First-principles data

Formula & Space group & Case & Theory & Remark & Result \\
\hline
trigonal Ga$_{4}$AlBAs$_{6}$ & P3m1, #156 & (11$\bar{2}$0) biaxial strain, ε$_{∥}$ = +2%, ε$_{⊥}$ = 0 & r²SCAN & - & energy relative to the unstrained cell 9.954 meV/atom; mean in-plane stress, positive in tension 3.570 GPa \\
rhombohedral neptunyl(VI) fluoride & R$\bar{3}$m, #166 & +1% [11$\bar{2}$0] uniaxial strain & MACE-MPA-0+D3(BJ) (machine-learned potential) & - & energy relative to the unstrained cell 0.244 meV/atom; uniaxial stress, positive in tension 0.555 GPa \\
Sr2Cu2Al & R-3m & -1.2% biaxial strain in the (0001) plane & PBEsol & doubtful & energy relative to the unstrained cell 3.252 meV/atom \\
tetragonal Y$_{3}$ZrRh$_{4}$ & P4/mmm, #123 & -2% (001) biaxial strain & PBEsol & doubtful & energy relative to the unstrained cell 10.74 meV/atom \\
1T-platinum(IV) sulfide & - & sheared by +1.12% between the [1$\bar{1}$00] and [0001] axes & r²SCAN+D3(BJ) & - & energy relative to the unstrained cell 0.187 meV/atom; shear stress 0.285 GPa \\
hexagonal Mg$_{3}$La$_{3}$Pt$_{2}$Pd & P$\bar{6}$2m, #189 & +1% (0001) biaxial strain & PET-OMat-S (machine-learned potential) & - & energy relative to the unstrained cell 0.945 meV/atom; mean in-plane stress, positive in tension 0.630 GPa \\
GaVO4 & Cmcm & -0.75% uniaxial strain along [100] & r²SCAN & - & energy relative to the unstrained cell 0.459 meV/atom; uniaxial stress, positive in tension -1.602 GPa \\
cubic potassium niobium oxide & - & +0.5% [001] uniaxial strain & MACE-MPA-0 (machine-learned potential) & - & energy relative to the unstrained cell 0.322 meV/atom; uniaxial stress, positive in tension 1.520 GPa \\
monoclinic GaAl$_{3}$P$_{2}$Sb$_{2}$ & Cm, #8 & +1% (001) biaxial strain & r²SCAN & - & energy relative to the unstrained cell 1.981 meV/atom; mean in-plane stress, positive in tension 1.274 GPa \\
tetragonal In$_{8}$As$_{7}$Sb & P$\bar{4}$m2, #115 & +3.6% (001) biaxial strain & PBEsol & doubtful & energy relative to the unstrained cell 14.39 meV/atom \\
chalcopyrite zinc tin phosphide & I$\bar{4}$2d, #122 & -2% (001) biaxial strain & PBEsol+D3(BJ) & - & energy relative to the unstrained cell 6.406 meV/atom; mean in-plane stress, positive in tension -2.398 GPa \\
rhombohedral Na$_{2}$AgTlF$_{6}$ & R3, #146 & -1% (11$\bar{2}$0) biaxial strain & PET-MAD-S 1.6 (machine-learned potential) & - & energy relative to the unstrained cell 0.436 meV/atom; mean in-plane stress, positive in tension -0.495 GPa \\
triclinic C$_{8}$H$_{14}$O$_{4}$ & P1, #1 & -0.5% (010) biaxial strain & MACE-MPA-0+D3(BJ) (machine-learned potential) & doubtful: it relaxed to a cell whose proportions differ from the given one's by over 8% & energy relative to the unstrained cell 0.038 meV/atom; mean in-plane stress, positive in tension -0.131 GPa \\
stannite Cu2CdGeSe4 & I-42m & +2.4% uniaxial strain along [110], other dimensions held & MACE-MPA-0 (machine-learned potential) & - & energy relative to the unstrained cell 3.660 meV/atom; uniaxial stress, positive in tension 1.998 GPa \\
cubic antiperovskite Ca$_{3}$GeO & - & +3% (001) biaxial strain & WC & - & energy relative to the unstrained cell 15.30 meV/atom; mean in-plane stress, positive in tension 3.843 GPa \\
hexagonal close-packed ruthenium metal & - & +0.75% [11$\bar{2}$0] uniaxial strain & EAM (force field) & - & energy relative to the unstrained cell 1.087 meV/atom; uniaxial stress, positive in tension 3.347 GPa \\
monoclinic TaTiW$_{4}$ & C2/m, #12 & +0.8% [010] uniaxial strain & EAM (force field) & - & energy relative to the unstrained cell 0.879 meV/atom; uniaxial stress, positive in tension 2.139 GPa \\
tetragonal HfMn$_{2}$As$_{2}$ & I4/mmm, #139 & -0.5% (110) biaxial strain & PET-OMat-S (machine-learned potential) & - & energy relative to the unstrained cell 0.537 meV/atom; mean in-plane stress, positive in tension -1.191 GPa \\
orthorhombic Ti$_{4}$CN$_{3}$ & Cmmm, #65 & uniaxial ε_[010] = +1.6%, ε$_{⊥}$ = 0 & PET-OMAD-S (machine-learned potential) & - & energy relative to the unstrained cell 4.100 meV/atom; uniaxial stress, positive in tension 8.397 GPa \\
trigonal InGeP & P3m1, #156 & +1.5% (0001) biaxial strain & SG4 & - & energy relative to the unstrained cell 4.331 meV/atom; mean in-plane stress, positive in tension 1.950 GPa \\
tetragonal Mn$_{5}$Ga$_{2}$Ge & I$\bar{4}$m2, #119 & +2% (001) biaxial strain & MACE-MPA-0 (machine-learned potential) & not the ground state & energy relative to the unstrained cell 3.241 meV/atom; mean in-plane stress, positive in tension 1.889 GPa \\
tetragonal Co$_{3}$Ni$_{2}$ & P4/mmm, #123 & +0.75% (110) biaxial strain & PET-OMat-S (machine-learned potential) & - & energy relative to the unstrained cell 0.846 meV/atom; mean in-plane stress, positive in tension 1.592 GPa \\
trigonal Ni$_{5}$Ag$_{3}$In$_{4}$ & P3m1, #156 & +1.5% [11$\bar{2}$0] uniaxial strain & MACE-MPA-0 (machine-learned potential) & - & energy relative to the unstrained cell -0.006 meV/atom; uniaxial stress, positive in tension 0.152 GPa \\
orthorhombic AlBiS & Cmc2$_{1}$, #36 & -2% (001) biaxial strain & SOGGA & doubtful & energy relative to the unstrained cell 6.448 meV/atom \\